Relaxed structures from a DFT study of the reaction Ta-N + HCl → Ta-Cl + H-N of one molecule with one Ta-N bond in amorphous Ta3N5

They can include metastable forms, forms that only their symmetry keeps from distorting, and reference structures, such as a clean host or a free molecule. Many lattices were held, and may come from another functional. Learned potentials proposed many of the starting structures, and made any amorphous part.

A cell of the film after the reaction (1 Cl, 1 H, 70 N and 42 Ta atoms), relaxed in r2SCAN+rVV10:
114
Lattice="11.496 -0.0152 -0.0199 -0.0121 10.8739 -0.235 -0.017 -0.2345 10.8884" pbc="T T T"
N 4.534 7.478 0.012
N 0.589 0.762 0.259
Ta 2.397 1.893 0.377
N 1.063 3.473 0.419
Cl 9.85 7.117 0.378
Ta 2.537 7.894 0.439
N 4.509 1.344 0.665
Ta 10.335 3.924 0.81
Ta 6.592 1.092 0.925
N 8.414 4.56 0.917
Ta 10.207 0.619 1.011
N 9.172 9.639 1.246
N 6.892 7.257 1.26
H 8.153 9.728 1.414
N 0.895 8.379 1.476
Ta 1.876 4.877 1.623
N 3.421 9.411 1.648
N 6.011 10.121 1.823
Ta 5.185 8.33 1.863
N 2.28 0.994 2.116
N 8.391 1.257 2.091
N 0.195 5.545 2.212
N 2.875 6.575 2.238
Ta 1.335 10.136 2.241
Ta 7.154 5.494 2.277
Ta 4.176 0.418 2.357
N 10.701 3.117 2.681
N 11.042 0.102 2.791
N 5.885 1.615 2.87
N 5.413 4.734 2.877
N 2.288 3.843 3.216
Ta 0.847 7.308 3.206
Ta 9.731 9.686 3.354
Ta 9.216 2.325 3.624
N 7.842 3.732 3.572
N 5.17 7.396 3.595
N 10.526 7.936 3.599
N 7.815 9.144 3.628
Ta 3.863 5.802 3.842
N 7.869 6.39 3.831
N 1.59 9.233 3.934
Ta 6.833 0.11 3.96
Ta 5.93 3.193 4.117
Ta 0.084 4.425 4.111
N 3.648 1.066 4.285
N 1.74 6.064 4.542
N 10.393 5.716 4.726
N 5.533 9.862 4.673
N 8.763 0.538 4.773
Ta 6.663 8.135 4.814
Ta 2.619 2.612 4.895
N 4.25 3.985 5.104
Ta 8.38 5.094 5.213
N 10.011 3.162 5.332
N 10.684 9.703 5.32
N 6.18 1.47 5.43
N 0.997 1.138 5.491
Ta 10.296 7.564 5.628
Ta 1.16 10.06 5.672
N 3.935 6.435 5.849
N 1.132 3.897 5.873
Ta 4.465 0.382 5.973
N 6.861 3.832 5.967
N 6.724 6.253 6.02
N 0.605 7.72 6.321
Ta 9.151 10.585 6.273
N 8.597 8.542 6.367
Ta 11.407 2.378 6.486
Ta 1.889 5.901 6.535
N 3.117 9.86 6.476
N 3.268 2.065 6.661
Ta 5.244 4.904 6.702
N 9.275 6.052 6.877
N 6.123 8.691 6.869
Ta 6.741 2.263 7.28
Ta 4.335 7.728 7.3
Ta 7.613 7.141 7.518
N 10.237 0.954 7.619
N 7.634 0.294 7.728
N 0.759 9.98 7.795
N 2.555 7.423 7.909
N 5.146 0.816 7.984
N 2.96 4.641 7.967
N 0.446 5.812 8.134
N 5.459 3.514 8.156
N 5.231 6.313 8.322
Ta 3.823 2.296 8.431
N 0.685 2.543 8.417
N 8.253 2.915 8.354
Ta 0.662 7.976 8.398
Ta 2.809 9.932 8.518
Ta 6.259 9.915 8.458
Ta 10.018 5.91 8.807
N 10.2 7.898 8.819
N 4.529 9.205 8.945
N 7.943 5.737 9.097
Ta 0.225 0.68 9.163
N 7.277 8.233 9.257
N 2.513 0.841 9.413
Ta 8.565 1.176 9.384
Ta 1.169 4.206 9.368
Ta 3.911 5.178 9.695
N 9.981 10.493 9.691
N 1.806 8.758 9.873
Ta 7.463 3.987 10.024
N 10.752 4.532 9.99
N 3.255 3.34 10.153
Ta 8.967 8.905 10.185
N 7.438 10.49 10.185
Ta 6.332 6.728 10.331
N 7.033 2.101 10.433
N 5.783 4.788 10.576
N 2.198 5.751 10.575
N 9.863 2.057 10.745

A cell of the film after the reaction (1 Cl, 1 H, 70 N and 42 Ta atoms), relaxed in r2SCAN+rVV10:
114
Lattice="11.4739 -0.0054 -0.1285 -0.0057 10.9407 -0.2157 -0.1286 -0.2214 11.2567" pbc="T T T"
N 1.329 8.022 -0.134
Ta 4.034 4.363 -0.029
Ta 6.965 4.995 0.068
N 3.887 7.158 0.242
N 10.832 3.224 0.405
Ta 2.227 1.655 0.578
Ta 11.028 8.641 0.612
N 10.108 10.39 0.617
N 9.926 7.045 0.874
N 5.762 8.767 0.921
N 7.131 6.667 1
N 6.42 0.632 1.087
N 7.563 3.331 1.051
N 2.673 3.486 1.081
Ta 10.691 1.384 1.175
Ta 11.011 5.069 1.161
N 3.432 0.393 1.428
N 5.091 5.03 1.475
N 1.296 5.887 1.479
Ta 2.404 7.506 1.517
Ta 5.145 10.396 1.746
N 0.937 1.073 2.157
Ta 5.415 7.064 2.25
N 0.808 8.915 2.347
N 3.531 8.986 2.437
Ta 2.038 10.473 2.549
H 6.435 1.821 2.614
Ta 8.43 6.827 2.613
N 9.652 1.91 2.725
N 9.538 4.984 2.704
Ta 2.254 4.632 2.825
Ta 8.403 3.354 2.883
N 0.39 4.073 2.862
N 3.483 6.428 2.994
Ta 5.334 4.058 3.239
N 7.484 8.28 3.319
N 6.757 5.685 3.391
N 6.516 2.451 3.452
N 3.626 3.262 3.575
N 5.461 10.529 3.689
Cl 8.118 0.008 3.883
N 10.13 7.563 3.857
N 5.319 7.675 4.318
Ta 3.422 8.307 4.343
Ta 10.811 4.282 4.372
Ta 0.134 8.694 4.393
N 2.139 10.251 4.437
N 10.815 10.477 4.603
Ta 10.074 1.298 4.681
N 1.987 4.687 4.827
N 8.987 3.387 4.855
N 1.734 7.47 4.856
Ta 6.677 9.188 4.917
Ta 5.859 1.182 5.11
N 5.172 4.573 5.119
N 0.084 2.547 5.158
Ta 6.238 6.196 5.45
N 8.183 5.884 5.564
N 4.022 1.638 5.684
Ta 3.503 3.708 5.706
N 11.074 5.534 5.834
Ta 9.689 6.993 5.877
N 8.538 8.829 6.017
N 3.921 9.193 6.034
Ta 1.704 6.041 6.169
Ta 3.093 0.069 6.278
N 6.874 2.459 6.253
N 11.292 8.46 6.284
N 6.538 -0.082 6.431
N 9.526 1.101 6.538
Ta 9.986 10.121 6.515
Ta 7.952 3.955 6.648
N 3.576 5.807 6.734
N 6.236 8.029 6.708
Ta 0.52 2.386 7.059
N 1.518 0.744 7.237
N 1.778 3.811 7.213
N 6.49 5.193 7.303
Ta 7.678 1.153 7.667
N 4.367 3.307 7.842
Ta 4.715 8.978 7.856
N 9.608 7.117 7.951
Ta 7.726 8.506 8.065
N 8.522 3.001 8.204
Ta 4.795 5.18 8.182
N 1.116 6.488 8.238
N 8.63 10.294 8.247
N 11.22 10.304 8.151
N 3.846 -0.052 8.267
Ta 0.141 8.281 8.391
N 11.196 3.001 8.56
N 4.296 7.367 8.866
N 1.988 8.973 8.889
Ta 4.525 1.764 8.996
Ta 0.995 4.668 8.959
Ta 1.704 -0.016 9.115
N 6.418 1.166 9.154
N 6.155 9.201 9.173
N 7.631 7.304 9.732
N 2.675 5.007 9.834
Ta 10.069 10.575 9.827
Ta 9.769 3.309 9.871
Ta 9.4 6.567 9.86
Ta 2.569 7.118 9.877
N 10.422 8.488 9.905
N 2.767 1.576 9.986
N 5.495 5.439 10.079
N 8.456 4.766 10.245
N 10.977 5.105 10.154
Ta 5.781 7.584 10.448
N 9.051 1.321 10.567
N 0.489 0.458 10.714
N 5.191 2.762 10.747
Ta 6.956 1.59 11.089

A cell of the film after the reaction (1 Cl, 1 H, 70 N and 42 Ta atoms), relaxed in r2SCAN+rVV10:
114
Lattice="11.4739 -0.0054 -0.1285 -0.0057 10.9407 -0.2157 -0.1286 -0.2214 11.2567" pbc="T T T"
N 1.171 8.026 -0.157
Ta 3.999 4.325 -0.093
Ta 6.929 5.007 0.102
N 3.778 7.213 0.232
N 10.01 10.7 0.421
N 10.584 3.215 0.454
Ta 2.386 1.607 0.563
Ta 10.901 8.686 0.586
H 9.035 10.754 0.741
N 6.554 0.446 0.824
N 10.042 6.933 0.77
N 7.519 3.256 0.935
N 2.652 3.463 1.04
N 5.724 8.673 0.992
Ta 10.994 5.078 1.103
N 7.119 6.634 1.067
Ta 10.954 1.466 1.182
N 5.017 4.974 1.447
N 1.321 5.831 1.385
N 3.56 0.364 1.469
Ta 2.292 7.528 1.497
Ta 5.307 10.409 1.708
Cl 8.741 9.071 1.944
N 1.126 1.207 2.242
Ta 5.291 6.989 2.255
N 0.72 9.017 2.315
N 3.485 8.986 2.478
N 9.43 4.894 2.645
Ta 2.076 10.488 2.582
N 9.588 1.595 2.682
Ta 8.408 3.111 2.715
Ta 8.42 6.75 2.748
Ta 2.276 4.626 2.796
N 0.361 4.12 2.851
N 3.349 6.435 2.962
Ta 5.392 3.98 3.219
N 6.666 5.662 3.318
N 6.629 2.471 3.498
N 3.647 3.244 3.535
N 5.81 10.527 3.604
N 10.227 7.39 3.894
N 7.505 7.957 3.934
Ta 10.738 4.306 4.314
N 5.18 7.622 4.28
Ta 3.357 8.304 4.353
Ta 0.062 8.708 4.371
N 2.061 10.277 4.469
N 10.438 10.374 4.514
Ta 10.054 1.402 4.711
N 8.992 3.238 4.758
N 2.014 4.707 4.79
Ta 6.007 1.268 4.947
N 1.66 7.519 4.943
N 0.098 2.521 5.057
N 5.163 4.64 5.061
Ta 6.621 9.203 5.061
Ta 6.305 6.279 5.336
N 8.266 5.8 5.41
N 4.142 1.619 5.629
Ta 3.53 3.736 5.667
N 11.067 5.44 5.872
Ta 9.715 6.926 5.939
N 4.132 9.356 5.909
N 7.17 0.063 6.086
N 8.523 8.674 6.139
Ta 3.129 0.126 6.228
Ta 1.671 5.997 6.184
N 11.224 8.521 6.326
N 6.837 2.463 6.355
Ta 9.897 10.094 6.439
Ta 7.901 4.002 6.513
N 9.828 1.218 6.683
N 3.534 5.809 6.735
N 6.171 8.056 6.763
Ta 0.41 2.33 7.056
N 1.543 0.81 7.221
N 1.671 3.831 7.165
N 6.494 5.308 7.215
Ta 7.849 1.301 7.73
N 4.335 3.369 7.769
Ta 4.633 8.951 7.873
N 8.654 3.24 8.046
N 9.634 7.026 8.011
Ta 4.813 5.232 8.131
Ta 7.696 8.46 8.087
N 11.221 10.365 8.12
N 3.779 -0.069 8.226
N 8.551 10.252 8.214
N 1.065 6.503 8.254
Ta 0.066 8.284 8.431
N 11.291 2.873 8.687
Ta 4.472 1.776 8.859
Ta 0.992 4.622 8.923
N 4.226 7.323 8.86
N 1.951 8.988 8.89
N 6.338 1.181 8.951
Ta 1.671 0.01 9.1
N 6.05 9.19 9.17
Ta 9.969 10.677 9.62
Ta 9.728 3.322 9.796
N 2.649 5.004 9.812
N 7.592 7.335 9.791
N 2.761 1.572 9.93
Ta 9.344 6.503 9.918
Ta 2.486 7.118 9.859
N 10.276 8.627 9.902
N 8.834 1.42 10.032
N 10.958 5.05 10.134
N 5.465 5.447 10.082
N 8.379 4.777 10.211
Ta 5.725 7.571 10.457
N 5.11 2.693 10.655
N 0.531 0.482 10.837
Ta 6.862 1.583 10.913

A cell of the film with the gas or its products, at a minimum along the reaction's path (1 Cl, 1 H, 70 N and 42 Ta atoms), relaxed in r2SCAN+rVV10:
114
Lattice="11.496 -0.0152 -0.0199 -0.0121 10.8739 -0.235 -0.017 -0.2345 10.8884" pbc="T T T"
H 11.114 5.819 -0.086
N 4.516 7.471 -0.03
N 0.674 0.652 0.306
Ta 2.409 1.885 0.413
N 1.069 3.428 0.443
Ta 2.51 7.928 0.439
Cl 9.465 7.101 0.61
N 4.527 1.336 0.67
Ta 10.231 3.73 0.825
N 8.331 4.404 0.84
Ta 6.694 1.041 0.929
Ta 10.244 0.56 1.035
N 9.243 9.712 1.248
N 6.729 7.131 1.362
N 0.867 8.423 1.443
Ta 1.815 4.902 1.623
N 3.395 9.45 1.59
N 8.548 1.452 1.844
N 6.017 10.059 1.822
Ta 5.12 8.301 1.851
N 2.318 1.067 2.22
N 0.167 5.589 2.241
N 2.829 6.588 2.232
Ta 1.311 10.227 2.197
Ta 4.234 0.434 2.34
Ta 7.041 5.282 2.264
N 10.662 3.175 2.691
N 11.028 0.135 2.855
N 6.034 1.507 2.851
N 5.299 4.608 2.911
N 2.253 3.91 3.237
Ta 0.867 7.381 3.174
Ta 9.647 9.619 3.221
Ta 9.142 2.279 3.599
N 7.739 3.638 3.585
N 5.028 7.359 3.593
N 10.526 7.933 3.58
N 7.696 6.282 3.804
N 7.774 9.021 3.837
Ta 3.758 5.754 3.873
N 1.577 9.292 3.901
Ta 6.75 -0.068 4.007
Ta 0.015 4.469 4.114
N 3.911 1.375 4.222
Ta 5.728 3.033 4.188
N 8.723 0.48 4.648
N 1.687 6.104 4.571
N 5.344 9.801 4.635
N 10.262 5.714 4.704
Ta 6.474 7.953 4.797
Ta 2.566 2.656 4.862
N 4.133 4.006 5.171
Ta 8.292 5.052 5.181
N 9.992 3.122 5.288
N 10.666 9.703 5.266
N 1.025 1.138 5.475
N 6.24 1.352 5.472
Ta 10.267 7.572 5.626
Ta 1.113 10.059 5.661
N 6.728 3.775 5.929
N 1.074 3.899 5.872
N 3.924 6.435 5.862
Ta 4.432 0.411 5.979
N 6.716 6.201 6.071
Ta 9.15 10.545 6.22
N 0.545 7.703 6.356
Ta 11.364 2.347 6.457
N 3.068 9.882 6.465
Ta 1.852 5.853 6.551
N 8.74 8.57 6.617
N 3.23 2.041 6.651
Ta 5.195 4.872 6.744
N 6.119 8.626 6.846
N 9.255 6.041 6.867
Ta 6.719 2.207 7.277
Ta 4.287 7.697 7.357
N 10.223 0.917 7.584
Ta 7.617 7.145 7.553
N 7.618 0.252 7.713
N 0.73 9.975 7.824
N 5.117 0.789 7.949
N 2.507 7.318 7.936
N 2.976 4.559 7.974
N 0.423 5.687 8.112
N 5.495 3.496 8.23
N 8.25 2.875 8.3
Ta 3.797 2.328 8.42
N 0.586 2.576 8.418
N 5.194 6.278 8.354
Ta 0.656 7.982 8.425
Ta 6.247 9.853 8.43
Ta 2.779 9.996 8.485
Ta 10.006 5.866 8.727
N 4.489 9.188 8.893
N 10.253 7.731 9.016
N 7.913 5.676 9.09
Ta 0.19 0.711 9.224
Ta 8.573 1.101 9.321
N 7.227 8.183 9.295
N 2.478 0.891 9.397
Ta 1.235 4.149 9.374
Ta 3.909 5.212 9.728
N 9.993 10.426 9.668
N 1.83 8.77 9.841
Ta 7.352 3.918 9.937
N 3.214 3.342 10.142
N 10.864 4.747 10.239
N 7.435 10.432 10.162
Ta 8.927 8.937 10.303
N 7.042 2.004 10.359
Ta 6.34 6.684 10.391
N 10.054 1.981 10.535
N 5.719 4.746 10.635
N 2.173 5.76 10.58

A cell of the film after the reaction (1 Cl, 1 H, 70 N and 42 Ta atoms), relaxed in r2SCAN+rVV10:
114
Lattice="11.496 -0.0152 -0.0199 -0.0121 10.8739 -0.235 -0.017 -0.2345 10.8884" pbc="T T T"
N 9.799 2.293 -0.019
N 4.501 7.461 0.031
N 0.575 0.752 0.255
Cl 9.885 6.975 0.344
Ta 2.377 1.875 0.375
N 0.992 3.505 0.383
Ta 2.501 7.885 0.469
N 4.462 1.332 0.678
Ta 10.314 3.944 0.881
Ta 6.574 1.047 0.968
N 8.37 4.555 0.953
Ta 10.256 0.59 1.056
N 9.405 9.617 1.194
N 6.862 7.246 1.284
N 0.867 8.377 1.511
Ta 1.845 4.855 1.633
N 3.376 9.39 1.669
Ta 5.145 8.323 1.889
N 5.931 10.114 1.858
N 2.237 0.983 2.119
N 8.296 1.15 2.2
N 0.155 5.509 2.22
Ta 7.114 5.497 2.287
N 2.839 6.548 2.255
Ta 1.302 10.134 2.291
Ta 4.132 0.411 2.37
N 10.647 3.081 2.664
N 11.043 0.156 2.878
N 5.828 1.615 2.888
N 5.382 4.722 2.898
N 2.245 3.805 3.221
Ta 0.816 7.299 3.22
Ta 9.656 9.646 3.219
Ta 9.192 2.278 3.648
N 7.824 3.701 3.604
N 5.13 7.387 3.625
N 10.487 7.929 3.573
N 7.771 9.121 3.59
Ta 6.83 0.116 3.944
Ta 3.843 5.794 3.854
N 7.834 6.377 3.852
N 1.566 9.189 3.968
Ta 5.917 3.179 4.134
Ta 0.052 4.402 4.127
N 3.609 1.036 4.312
N 1.707 6.039 4.548
N 10.365 5.7 4.73
N 5.536 9.855 4.709
N 8.731 0.505 4.785
Ta 6.649 8.153 4.831
Ta 2.616 2.614 4.922
N 4.234 3.972 5.124
Ta 8.341 5.085 5.217
N 10.013 3.126 5.324
N 10.667 9.683 5.336
N 6.169 1.462 5.446
N 1.006 1.123 5.489
Ta 10.249 7.576 5.6
Ta 1.123 10.053 5.678
N 1.111 3.891 5.89
N 3.889 6.398 5.881
Ta 4.448 0.357 5.984
N 6.85 3.825 6
N 6.685 6.252 6.051
N 0.541 7.66 6.34
N 8.537 8.54 6.334
Ta 9.139 10.564 6.271
Ta 11.406 2.342 6.482
Ta 1.855 5.928 6.542
N 3.1 9.856 6.496
N 3.258 2.059 6.692
Ta 5.231 4.883 6.725
N 9.245 6.068 6.87
N 6.094 8.686 6.905
Ta 6.729 2.234 7.301
Ta 4.315 7.71 7.301
Ta 7.561 7.166 7.546
N 10.24 0.967 7.607
N 7.637 0.283 7.769
N 0.724 9.95 7.79
N 2.521 7.482 7.885
N 5.15 0.801 8.003
N 2.884 4.652 8.017
N 5.438 3.494 8.172
N 0.425 5.824 8.218
N 0.703 2.508 8.416
N 8.236 2.892 8.406
N 5.168 6.293 8.351
Ta 0.608 7.954 8.427
Ta 3.823 2.256 8.457
Ta 2.783 9.874 8.534
Ta 6.242 9.901 8.49
Ta 9.946 5.935 8.737
N 10.145 7.903 8.823
N 4.51 9.205 8.983
Ta 0.209 0.633 9.142
N 7.871 5.724 9.089
H 10.157 3.526 9.187
Ta 1.204 4.172 9.332
N 7.234 8.225 9.295
N 2.504 0.794 9.428
Ta 8.529 1.163 9.452
Ta 3.893 5.182 9.738
N 9.95 10.525 9.659
N 10.521 4.298 9.765
N 1.75 8.726 9.896
Ta 7.42 3.976 10.066
N 3.218 3.322 10.163
N 7.423 10.466 10.237
Ta 8.96 8.966 10.261
Ta 6.311 6.732 10.352
N 6.988 2.09 10.488
N 5.744 4.774 10.611
N 2.17 5.736 10.6

A cell of the film after the reaction (1 Cl, 1 H, 70 N and 42 Ta atoms), relaxed in r2SCAN+rVV10:
114
Lattice="11.4739 -0.0054 -0.1285 -0.0057 10.9407 -0.2157 -0.1286 -0.2214 11.2567" pbc="T T T"
Ta 4.04 4.447 -0.042
Ta 6.973 4.965 0.08
N 3.853 6.977 0.253
N 10.644 3.2 0.515
N 10.096 10.335 0.543
Ta 2.221 1.74 0.643
Ta 11.026 8.6 0.581
N 6.387 0.502 0.813
N 9.882 7.05 0.92
N 7.619 3.299 1.017
N 2.604 3.611 1.031
N 7.133 6.635 1.016
N 5.769 8.696 1.001
Ta 10.575 1.331 1.204
Ta 10.952 5.091 1.185
N 5.111 5.003 1.497
Ta 2.399 7.547 1.48
N 1.158 6.053 1.644
N 3.44 0.699 1.742
Ta 5.142 10.447 1.68
N 0.839 1.11 2.134
Ta 5.398 7.04 2.25
N 0.774 8.987 2.319
N 3.465 9.098 2.439
Ta 8.466 6.82 2.643
Ta 2.001 10.584 2.605
N 9.427 1.594 2.773
N 0.397 4.007 2.795
Ta 2.226 4.688 2.817
N 9.518 4.936 2.753
Ta 8.383 3.218 2.86
N 3.448 6.497 2.986
Ta 5.358 4.08 3.269
N 6.692 5.785 3.401
N 7.676 8.39 3.368
N 6.588 2.583 3.546
N 5.77 10.602 3.537
N 3.609 3.336 3.574
N 10.167 7.508 3.828
Ta 10.91 4.241 4.347
N 5.308 7.759 4.267
Ta 3.39 8.339 4.302
Ta 0.08 8.736 4.334
N 2.007 10.321 4.488
N 10.483 10.399 4.522
Ta 10.055 1.386 4.753
N 1.872 4.691 4.813
Ta 5.932 1.303 4.929
N 9.067 3.302 4.854
N 1.715 7.533 4.911
Ta 6.746 9.222 4.851
N 0.155 2.429 5.11
N 5.083 4.665 5.139
Ta 6.19 6.259 5.44
N 8.138 5.879 5.476
N 4.074 1.645 5.59
Ta 3.445 3.73 5.684
N 11.036 5.508 5.818
Ta 9.665 6.957 5.827
N 3.999 9.333 5.936
N 7.041 0.08 6.049
N 8.53 8.752 6
Ta 1.645 6.058 6.187
Ta 3.088 0.154 6.252
N 6.843 2.518 6.313
N 11.228 8.474 6.252
Ta 9.956 10.094 6.487
Ta 7.937 4.013 6.619
N 9.793 1.194 6.703
N 6.173 8.09 6.701
N 3.498 5.816 6.754
Ta 0.41 2.311 7.128
N 1.652 3.81 7.198
N 1.573 0.815 7.348
N 6.482 5.27 7.299
Ta 7.777 1.249 7.633
N 4.316 3.315 7.8
Ta 4.514 8.96 7.816
N 9.505 7.039 7.902
Ta 7.737 8.459 7.973
N 11.254 10.295 8.137
N 3.91 0.006 8.201
N 8.574 3.087 8.16
Ta 4.782 5.2 8.18
N 8.594 10.243 8.209
N 1.026 6.438 8.25
Ta 0.179 8.298 8.327
N 2.084 8.872 8.479
N 11.233 2.935 8.701
N 4.386 7.28 8.86
Ta 4.516 1.815 8.985
Ta 0.999 4.625 8.979
N 6.442 1.195 9.064
N 6.077 9.237 9.107
Ta 1.786 -0.038 9.18
H 6.27 10.152 9.526
N 2.712 5.038 9.762
Ta 9.368 6.563 9.802
Ta 2.581 7.131 9.802
N 7.628 7.402 9.77
Ta 10.085 10.541 9.786
Ta 9.757 3.318 9.918
N 10.438 8.432 9.855
N 2.796 1.612 10.035
N 5.527 5.436 10.077
N 8.424 4.788 10.201
N 10.972 5.085 10.234
N 9.044 1.279 10.483
Ta 5.777 7.54 10.499
Cl 3.537 9.678 10.629
N 0.539 0.404 10.71
N 5.223 2.831 10.717
Ta 6.948 1.608 11.013
N 1.205 7.774 11.033

A cell of the film after the reaction (1 Cl, 1 H, 70 N and 42 Ta atoms), relaxed in r2SCAN+rVV10:
114
Lattice="11.4739 -0.0054 -0.1285 -0.0057 10.9407 -0.2157 -0.1286 -0.2214 11.2567" pbc="T T T"
N 1.295 8.085 -0.136
Ta 3.987 4.481 -0.044
Ta 6.924 5.055 0.093
N 3.84 7.178 0.266
N 10.661 3.211 0.432
Ta 10.974 8.651 0.604
N 10.033 10.387 0.572
Ta 2.314 1.602 0.655
N 6.515 0.555 0.931
N 9.885 7.055 0.909
N 5.699 8.785 0.905
N 7.546 3.379 1.028
N 7.092 6.725 1.008
N 2.706 3.47 1.11
Ta 10.65 1.349 1.165
Ta 10.95 5.053 1.177
N 5.079 5.071 1.461
N 1.24 5.917 1.508
Ta 2.323 7.539 1.528
N 3.511 0.518 1.729
Ta 5.247 10.48 1.716
N 0.944 1.07 2.092
Ta 5.321 7.1 2.213
N 0.769 8.939 2.331
N 3.507 9.014 2.5
Ta 8.422 6.845 2.644
Ta 2.036 10.483 2.61
N 9.49 1.641 2.743
N 9.509 4.945 2.739
N 0.377 3.989 2.785
Ta 2.237 4.621 2.781
Ta 8.381 3.218 2.851
N 3.433 6.434 2.987
Ta 5.378 4.081 3.221
N 7.669 8.439 3.339
N 6.676 5.817 3.375
N 6.591 2.572 3.533
N 3.658 3.298 3.554
N 5.816 10.613 3.577
N 10.116 7.523 3.836
Ta 10.867 4.25 4.329
N 5.304 7.749 4.268
Ta 3.352 8.254 4.347
Ta 0.041 8.737 4.37
N 1.94 10.258 4.485
N 10.447 10.415 4.507
Ta 10.029 1.389 4.745
N 9.042 3.32 4.837
N 1.899 4.633 4.768
Ta 6.711 9.216 4.837
Ta 5.869 1.323 4.938
N 1.64 7.46 4.862
N 0.143 2.426 5.127
N 5.122 4.606 5.105
Ta 6.158 6.227 5.415
N 3.988 1.619 5.539
N 8.112 5.889 5.498
Ta 3.462 3.693 5.64
N 11.026 5.541 5.758
Ta 9.633 6.975 5.846
N 8.473 8.765 6.03
N 3.869 9.253 5.958
Ta 1.652 6.003 6.149
N 6.809 0.047 6.175
Ta 3.018 0.119 6.228
N 11.199 8.51 6.245
N 6.831 2.508 6.272
Ta 9.879 10.106 6.485
Ta 7.893 4.016 6.628
N 9.633 1.18 6.651
N 3.539 5.807 6.681
N 6.166 8.056 6.675
Ta 0.48 2.362 7.087
N 1.668 3.852 7.124
N 6.434 5.233 7.294
H 5.231 0.125 7.382
N 1.645 0.802 7.431
Ta 7.712 1.25 7.645
Ta 4.684 8.864 7.772
N 4.339 0.046 7.919
N 4.307 3.265 7.863
N 9.564 7.058 7.924
N 1.055 6.52 8.143
Ta 7.664 8.505 8.054
N 11.11 10.281 8.121
N 8.432 3.088 8.201
Ta 4.722 5.154 8.166
N 8.528 10.288 8.226
Ta 0.094 8.291 8.339
N 10.993 3.183 8.398
N 1.978 8.951 8.742
Ta 0.889 4.735 8.934
N 4.278 7.313 8.855
N 6.405 1.257 9.124
Ta 4.514 1.747 9.127
N 6.069 9.191 9.13
Ta 1.627 -0.08 9.286
Cl 1.935 2.672 9.744
N 2.646 5.183 9.779
Ta 9.355 6.586 9.831
N 7.609 7.363 9.758
Ta 9.973 10.554 9.783
Ta 9.698 3.361 9.852
Ta 2.554 7.187 9.877
N 10.392 8.466 9.884
N 5.471 5.445 10.065
N 8.41 4.809 10.235
N 10.966 5.11 10.207
N 3.198 0.516 10.267
Ta 5.742 7.605 10.438
N 8.998 1.33 10.483
N 0.409 0.442 10.743
N 5.079 2.79 10.795
Ta 6.959 1.642 11.056

A cell of the film after the reaction (1 Cl, 1 H, 70 N and 42 Ta atoms), relaxed in r2SCAN+rVV10:
114
Lattice="11.496 -0.0152 -0.0199 -0.0121 10.8739 -0.235 -0.017 -0.2345 10.8884" pbc="T T T"
N 4.553 7.541 0.093
N 0.617 0.674 0.281
Ta 2.387 1.843 0.387
N 1.069 3.441 0.407
Ta 2.55 7.839 0.515
N 4.493 1.29 0.655
Ta 10.346 3.861 0.768
Ta 10.254 0.496 1.029
Ta 6.542 1.047 0.969
N 8.476 4.656 0.971
N 9.458 9.436 1.131
N 6.948 7.245 1.271
N 0.898 8.397 1.506
Ta 1.874 4.85 1.622
N 3.411 9.38 1.742
Ta 5.198 8.323 1.928
N 5.98 10.104 1.876
N 8.484 1.087 2.046
N 2.263 1.018 2.181
N 0.202 5.506 2.226
Ta 7.208 5.547 2.331
N 2.87 6.536 2.269
Ta 1.34 10.12 2.345
Ta 4.155 0.37 2.362
N 10.698 3.151 2.555
N 11.05 0.092 2.846
N 5.9 1.613 2.893
N 5.481 4.723 2.922
N 2.331 3.809 3.191
Ta 0.806 7.269 3.177
Ta 9.67 9.587 3.2
Ta 9.247 2.25 3.506
N 10.458 7.832 3.5
N 5.18 7.329 3.627
N 7.787 9.112 3.592
N 7.931 3.706 3.707
Ta 3.863 5.745 3.861
N 7.885 6.426 3.905
Ta 6.811 0.075 3.961
N 1.564 9.113 3.988
Ta 6.001 3.18 4.147
Ta 0.109 4.346 4.123
N 3.697 0.885 4.286
N 1.662 6.042 4.576
N 8.678 0.565 4.748
Ta 2.686 2.452 4.738
N 5.545 9.809 4.692
N 10.345 5.559 4.804
Ta 6.669 8.133 4.843
N 10.524 2.727 4.941
N 4.254 3.918 5.083
N 10.596 9.668 5.217
Ta 8.309 5.144 5.314
N 1.177 0.922 5.469
N 6.121 1.433 5.452
Ta 10.203 7.586 5.538
Ta 1.067 9.92 5.715
N 1.235 3.758 5.862
N 3.904 6.403 5.867
Ta 4.431 0.262 6.014
N 6.836 3.825 6.047
N 6.663 6.273 6.08
Ta 9.108 10.612 6.223
N 8.508 8.618 6.334
N 0.441 7.719 6.392
Ta 0.026 2.157 6.475
N 3.084 9.805 6.507
N 3.258 1.993 6.573
H 1.976 3.875 6.593
Ta 1.842 6.107 6.557
Ta 5.191 4.864 6.708
N 9.201 6.333 6.851
N 6.066 8.719 6.898
Cl 9.863 3.845 7.242
Ta 6.593 2.17 7.297
Ta 4.339 7.71 7.308
N 10.317 0.892 7.535
Ta 7.554 7.203 7.553
N 7.632 0.292 7.755
N 2.501 7.566 7.834
N 0.671 9.914 7.88
N 5.083 0.791 8.029
N 2.868 4.654 7.951
N 5.287 3.466 8.131
N 0.472 5.846 8.139
Ta 3.673 2.238 8.391
N 0.803 2.51 8.437
N 5.17 6.283 8.358
N 7.943 2.831 8.538
Ta 0.57 7.94 8.533
Ta 2.747 9.833 8.532
Ta 6.195 9.927 8.495
Ta 9.98 5.802 8.763
N 4.486 9.172 8.98
Ta 0.187 0.689 9.213
N 7.968 5.754 9.152
N 10.223 7.694 9.311
N 7.204 8.227 9.295
N 2.486 0.755 9.438
Ta 1.175 4.203 9.38
Ta 8.444 1.186 9.508
N 9.888 10.501 9.629
Ta 3.913 5.078 9.673
N 1.796 8.644 9.928
N 3.228 3.276 10.135
Ta 7.435 4.024 10.137
N 10.829 4.742 10.118
Ta 8.92 8.97 10.224
N 7.322 10.513 10.179
Ta 6.294 6.754 10.365
N 9.966 2.005 10.632
N 5.744 4.786 10.608
N 2.264 5.713 10.599
N 7.174 2.192 10.788
